Q: What does r2SCAN give for a Zn atom (bonded to 4 O; 3.65 Å from the defect) at an O vacancy holding one H (charge -1; as H on metal; the missing O was bonded to 3 In and 1 Zn; nearest metals Zn at 1.9 Å, In at 2.2 Å, In at 2.2 Å, In at 2.8 Å and Zn at 3.5 Å) in amorphous indium gallium zinc oxide with an atomic ratio of In:Ga:Zn = 2:1:1 (remark: not checked against measurements; a learned potential made the glass; it may ionize in a larger cell; metals trap two of the electrons, and in HSE06 such forms are almost never as stable as charge +1; without the cell's charged background, about 0.2 eV higher per unit of positive charge; with the core hole its sign may differ)?
A: The initial-state Zn 1s binding-energy shift (relative to its element's mean in the defect-free film) is -0.16 eV and the initial-state Zn 1s binding-energy shift (relative to the same atom without the defect) is 0.30 eV.

Task: estimate the r2SCAN result for a Zn atom (with a share of the trapped electrons; neighbours O at 1.99, 2.00 and 2.07 Å; nearest metal Zn at 2.50 Å; 1.88 Å from the defect) at an O vacancy (charge 0; the missing O was bonded to 1 Ga and 3 Zn; nearest metals Zn at 1.5 Å, Zn at 1.6 Å, Zn at 1.9 Å, Ga at 2.6 Å and Zn at 3.1 Å) in amorphous indium gallium zinc oxide with an atomic ratio of In:Ga:Zn = 1:3:6 (remark: not checked against measurements; a learned potential made the glass; includes a lasting rearrangement of the glass; with the core hole its sign may differ).
Answer: initial-state Zn 1s binding-energy shift (relative to its element's mean in the defect-free film) 0.51 eV and initial-state Zn 1s binding-energy shift (relative to the same atom without the defect) 0.33 eV

Task: estimate the r2SCAN result for a Zn atom (bonded to 4 O; to 5 O without the defect; 2.98 Å from the defect) at interstitial H (charge -1; as H on metal; nearest metals Zn at 1.7 Å, In at 1.9 Å, Zn at 3.0 Å, Ga at 3.3 Å and Ga at 3.5 Å) in a-InGaZnO4 (low density, 5.53 g/cc) (remark: not checked against measurements; a learned potential made the glass; usually not the lowest form at this charge; without the cell's charged background, about 0.2 eV higher per unit of positive charge; with the core hole its sign may differ).
Answer: initial-state Zn 1s binding-energy shift (relative to its element's mean in the defect-free film) -0.20 eV and initial-state Zn 1s binding-energy shift (relative to the same atom without the defect) -0.09 eV

Q: What does r2SCAN give for a Zn atom (bonded to 4 O; 2.58 Å from the defect) at interstitial H (charge -1; as a hydroxyl; nearest metals Zn at 2.3 Å, Zn at 2.5 Å, Zn at 2.6 Å, In at 2.9 Å and Zn at 2.9 Å) in amorphous In-Ga-Zn oxide (In:Ga:Zn = 1:1:2) (remark: not checked against measurements; a learned potential made the glass; it may ionize in a larger cell; metals trap two of the electrons, and in HSE06 such forms are almost never as stable as charge +1; includes a lasting rearrangement of the glass; without the cell's charged background, about 0.2 eV higher per unit of positive charge; with the core hole its sign may differ)?
A: The initial-state Zn 1s binding-energy shift (relative to its element's mean in the defect-free film) is 0.04 eV and the initial-state Zn 1s binding-energy shift (relative to the same atom without the defect) is 0.26 eV.

Task: estimate the r2SCAN result for a Zn atom (bonded to 4 O; 3.41 Å from the defect) at an O vacancy holding one H (charge +1; as H on metal; the missing O was bonded to 2 In and 2 Zn; nearest metals Zn at 1.9 Å, In at 2.1 Å, In at 2.9 Å, Zn at 3.1 Å and Ga at 3.1 Å) in amorphous indium gallium zinc oxide with an atomic ratio of In:Ga:Zn = 3:1:2 (remark: not checked against measurements; a learned potential made the glass; without the cell's charged background, about 0.2 eV higher per unit of positive charge; with the core hole its sign may differ).
Answer: initial-state Zn 1s binding-energy shift (relative to its element's mean in the defect-free film) -0.27 eV and initial-state Zn 1s binding-energy shift (relative to the same atom without the defect) -0.03 eV

Q: What does r2SCAN give for a Zn atom (bonded to 4 O; to 5 O without the defect; 2.81 Å from the defect) at interstitial H (charge -1; as H on metal; nearest metals Ga at 1.7 Å, In at 2.1 Å, In at 2.4 Å, Zn at 2.8 Å and In at 3.0 Å) in amorphous indium gallium zinc oxide with an atomic ratio of In:Ga:Zn = 1:2:1 (remark: not checked against measurements; a learned potential made the glass; usually not the lowest form at this charge; includes a lasting rearrangement of the glass; without the cell's charged background, about 0.2 eV higher per unit of positive charge; with the core hole its sign may differ)?
A: The initial-state Zn 1s binding-energy shift (relative to its element's mean in the defect-free film) is 0.19 eV and the initial-state Zn 1s binding-energy shift (relative to the same atom without the defect) is 0.33 eV.

Q: What does r2SCAN give for a Zn atom (bonded to 5 O; 3.73 Å from the defect) at an O vacancy holding one H (charge +1; as H on metal; the missing O was bonded to 4 Zn; nearest metals Zn at 1.9 Å, Zn at 2.1 Å, Zn at 2.4 Å, Zn at 2.8 Å and Zn at 2.9 Å) in amorphous In-Ga-Zn oxide (In:Ga:Zn = 1:1:4) (remark: not checked against measurements; a learned potential made the glass; without the cell's charged background, about 0.2 eV higher per unit of positive charge; with the core hole its sign may differ)?
A: The initial-state Zn 1s binding-energy shift (relative to its element's mean in the defect-free film) is 0.17 eV and the initial-state Zn 1s binding-energy shift (relative to the same atom without the defect) is 0.00 eV.

Task: estimate the r2SCAN result for a Zn atom (bonded to 5 O; 3.52 Å from the defect) at an O vacancy (charge +2; the missing O was bonded to 3 In and 2 Zn; nearest metals In at 2.5 Å, In at 2.5 Å, Zn at 2.5 Å, In at 2.6 Å and Zn at 2.7 Å) in non-crystalline In-Zn oxide of metal composition In:Zn = 1:5 (remark: not checked against measurements; a learned potential made the glass; without the cell's charged background, about 0.2 eV higher per unit of positive charge; with the core hole its sign may differ).
Answer: initial-state Zn 1s binding-energy shift (relative to its element's mean in the defect-free film) -0.69 eV and initial-state Zn 1s binding-energy shift (relative to the same atom without the defect) -0.27 eV

Task: estimate the r2SCAN result for a Zn atom (bonded to 4 O; 3.99 Å from the defect) at an O vacancy (charge 0; the missing O was bonded to 1 In, 1 Ga and 1 Zn; nearest metals Ga at 1.6 Å, Zn at 1.7 Å, In at 2.3 Å, In at 3.0 Å and Zn at 3.1 Å) in amorphous indium gallium zinc oxide with an atomic ratio of In:Ga:Zn = 4:2:3 (remark: not checked against measurements; a learned potential made the glass; with the core hole its sign may differ).
Answer: initial-state Zn 1s binding-energy shift (relative to its element's mean in the defect-free film) -0.16 eV and initial-state Zn 1s binding-energy shift (relative to the same atom without the defect) -0.09 eV

Task: estimate the r2SCAN result for a Zn atom (bonded to 5 O; 3.03 Å from the defect) at interstitial H (charge +1; as a hydroxyl; nearest metals Ga at 2.3 Å, Ga at 2.5 Å, Ga at 2.5 Å, In at 2.6 Å and Zn at 3.0 Å) in amorphous indium gallium zinc oxide with an atomic ratio of In:Ga:Zn = 2:2:1 (remark: not checked against measurements; a learned potential made the glass; without the cell's charged background, about 0.2 eV higher per unit of positive charge; with the core hole its sign may differ).
Answer: initial-state Zn 1s binding-energy shift (relative to its element's mean in the defect-free film) -0.39 eV and initial-state Zn 1s binding-energy shift (relative to the same atom without the defect) 0.42 eV

Task: estimate the r2SCAN result for a Zn atom (bonded to 4 O and 1 H; to 4 O without the defect; 1.96 Å from the defect) at interstitial H (charge -1; as H on metal; nearest metals Ga at 1.6 Å, Zn at 2.0 Å, Zn at 2.8 Å, Zn at 2.9 Å and Zn at 3.1 Å) in non-crystalline Ga-Zn oxide of metal composition Ga:Zn = 1:5 (remark: not checked against measurements; a learned potential made the glass; usually not the lowest form at this charge; includes a lasting rearrangement of the glass; without the cell's charged background, about 0.2 eV higher per unit of positive charge; with the core hole its sign may differ).
Answer: initial-state Zn 1s binding-energy shift (relative to its element's mean in the defect-free film) 0.01 eV and initial-state Zn 1s binding-energy shift (relative to the same atom without the defect) 0.43 eV

Task: estimate the r2SCAN result for a Zn atom (bonded to 4 O; 2.84 Å from the defect) at an O vacancy holding two H (charge +2; as one H on metal and a hydroxyl; the missing O was bonded to 3 In and 1 Zn; nearest metals Zn at 2.1 Å, In at 2.1 Å, In at 2.2 Å, In at 2.7 Å and Zn at 2.8 Å) in non-crystalline In-Zn oxide of metal composition In:Zn = 1:3 (remark: not checked against measurements; a learned potential made the glass; without the cell's charged background, about 0.2 eV higher per unit of positive charge; with the core hole its sign may differ).
Answer: initial-state Zn 1s binding-energy shift (relative to its element's mean in the defect-free film) 0.17 eV and initial-state Zn 1s binding-energy shift (relative to the same atom without the defect) -0.29 eV

Q: What does r2SCAN give for a Zn atom (bonded to 4 O; 2.56 Å from the defect) at interstitial H (charge +1; as a hydroxyl; nearest metals Ga at 2.4 Å, Zn at 2.5 Å, Zn at 2.5 Å, Zn at 2.6 Å and Zn at 2.8 Å) in non-crystalline Ga-Zn oxide of metal composition Ga:Zn = 1:2 (remark: not checked against measurements; a learned potential made the glass; includes a lasting rearrangement of the glass; without the cell's charged background, about 0.2 eV higher per unit of positive charge; with the core hole its sign may differ)?
A: The initial-state Zn 1s binding-energy shift (relative to its element's mean in the defect-free film) is 0.00 eV and the initial-state Zn 1s binding-energy shift (relative to the same atom without the defect) is 0.18 eV.

Q: What does r2SCAN give for a Zn atom (bonded to 4 O; 3.80 Å from the defect) at an O vacancy (charge +2; the missing O was bonded to 1 In, 1 Ga and 1 Zn; nearest metals Zn at 2.4 Å, In at 2.5 Å, Ga at 2.8 Å, Zn at 3.1 Å and Zn at 3.3 Å) in amorphous In-Ga-Zn oxide (In:Ga:Zn = 1:3:2) (remark: not checked against measurements; a learned potential made the glass; without the cell's charged background, about 0.2 eV higher per unit of positive charge; with the core hole its sign may differ)?
A: The initial-state Zn 1s binding-energy shift (relative to its element's mean in the defect-free film) is -0.28 eV and the initial-state Zn 1s binding-energy shift (relative to the same atom without the defect) is -0.32 eV.

Q: What does r2SCAN give for a Zn atom (bonded to 4 O; to 5 O without the defect; 2.62 Å from the defect) at interstitial H (charge -1; as a hydroxyl; nearest metals Zn at 2.5 Å, Zn at 2.6 Å, Zn at 2.7 Å, In at 2.8 Å and Zn at 3.0 Å) in non-crystalline In-Zn oxide of metal composition In:Zn = 1:1 (remark: not checked against measurements; a learned potential made the glass; it may ionize in a larger cell; metals trap two of the electrons, and in HSE06 such forms are almost never as stable as charge +1; includes a lasting rearrangement of the glass; without the cell's charged background, about 0.2 eV higher per unit of positive charge; with the core hole its sign may differ)?
A: The initial-state Zn 1s binding-energy shift (relative to its element's mean in the defect-free film) is 0.22 eV and the initial-state Zn 1s binding-energy shift (relative to the same atom without the defect) is 0.45 eV.

Task: estimate the r2SCAN result for a Zn atom (bonded to 4 O; 3.14 Å from the defect) at an O vacancy (charge +2; the missing O was bonded to 1 Ga and 2 Zn; nearest metals Ga at 1.9 Å, Zn at 2.9 Å, Ga at 2.9 Å, Zn at 3.0 Å and Zn at 3.1 Å) in non-crystalline Ga-Zn oxide of metal composition Ga:Zn = 2:1 (remark: not checked against measurements; a learned potential made the glass; without the cell's charged background, about 0.2 eV higher per unit of positive charge; with the core hole its sign may differ).
Answer: initial-state Zn 1s binding-energy shift (relative to its element's mean in the defect-free film) 0.38 eV and initial-state Zn 1s binding-energy shift (relative to the same atom without the defect) 0.39 eV

Q: What does r2SCAN give for a Zn atom (bonded to 4 O; 3.84 Å from the defect) at an O vacancy holding one H (charge -1; as H on metal; the missing O was bonded to 1 In and 2 Ga; nearest metals Ga at 1.5 Å, In at 1.6 Å, Ga at 2.3 Å, Ga at 3.3 Å and Zn at 3.6 Å) in amorphous indium gallium zinc oxide with an atomic ratio of In:Ga:Zn = 1:4:1 (remark: not checked against measurements; a learned potential made the glass; metals trap two of the electrons, and in HSE06 such forms are almost never as stable as charge +1; without the cell's charged background, about 0.2 eV higher per unit of positive charge; with the core hole its sign may differ)?
A: The initial-state Zn 1s binding-energy shift (relative to its element's mean in the defect-free film) is 0.08 eV and the initial-state Zn 1s binding-energy shift (relative to the same atom without the defect) is -0.07 eV.

Task: estimate the r2SCAN result for a Zn atom (bonded to 4 O; 3.59 Å from the defect) at an O vacancy holding one H (charge +1; as H on metal; the missing O was bonded to 3 In and 1 Ga; nearest metals Ga at 1.9 Å, In at 2.2 Å, In at 2.4 Å, In at 2.5 Å and Ga at 3.4 Å) in amorphous indium gallium zinc oxide with an atomic ratio of In:Ga:Zn = 2:1:2 (remark: not checked against measurements; a learned potential made the glass; without the cell's charged background, about 0.2 eV higher per unit of positive charge; with the core hole its sign may differ).
Answer: initial-state Zn 1s binding-energy shift (relative to its element's mean in the defect-free film) 0.38 eV and initial-state Zn 1s binding-energy shift (relative to the same atom without the defect) 0.05 eV

Task: estimate the r2SCAN result for a Zn atom (bonded to 4 O; 3.71 Å from the defect) at an O vacancy (charge +2; the missing O was bonded to 2 In and 1 Ga; nearest metals In at 2.2 Å, Ga at 2.5 Å, Zn at 3.2 Å, Zn at 3.3 Å and In at 3.3 Å) in amorphous In-Ga-Zn oxide (In:Ga:Zn = 5:1:6) (remark: not checked against measurements; a learned potential made the glass; includes a lasting rearrangement of the glass; without the cell's charged background, about 0.2 eV higher per unit of positive charge; with the core hole its sign may differ).
Answer: initial-state Zn 1s binding-energy shift (relative to its element's mean in the defect-free film) 0.30 eV and initial-state Zn 1s binding-energy shift (relative to the same atom without the defect) 0.09 eV

Q: What does r2SCAN give for a Zn atom (bonded to 4 O; 2.45 Å from the defect) at interstitial H (charge +1; as a hydroxyl; nearest metals Zn at 2.4 Å, Zn at 2.4 Å, Zn at 2.5 Å, Ga at 2.6 Å and Ga at 2.7 Å) in non-crystalline Ga-Zn oxide of metal composition Ga:Zn = 1:1 (remark: not checked against measurements; a learned potential made the glass; includes a lasting rearrangement of the glass; without the cell's charged background, about 0.2 eV higher per unit of positive charge; with the core hole its sign may differ)?
A: The initial-state Zn 1s binding-energy shift (relative to its element's mean in the defect-free film) is -0.18 eV and the initial-state Zn 1s binding-energy shift (relative to the same atom without the defect) is -0.15 eV.

Q: What does r2SCAN give for a Zn atom (bonded to 4 O; 2.89 Å from the defect) at an O vacancy (charge +2; the missing O was bonded to 1 In, 1 Ga and 1 Zn; nearest metals In at 2.8 Å, Zn at 2.9 Å, Ga at 3.1 Å, In at 3.3 Å and Ga at 3.5 Å) in amorphous indium gallium zinc oxide with an atomic ratio of In:Ga:Zn = 2:3:1 (remark: not checked against measurements; a learned potential made the glass; includes a lasting rearrangement of the glass; without the cell's charged background, about 0.2 eV higher per unit of positive charge; with the core hole its sign may differ)?
A: The initial-state Zn 1s binding-energy shift (relative to its element's mean in the defect-free film) is 0.27 eV and the initial-state Zn 1s binding-energy shift (relative to the same atom without the defect) is 0.43 eV.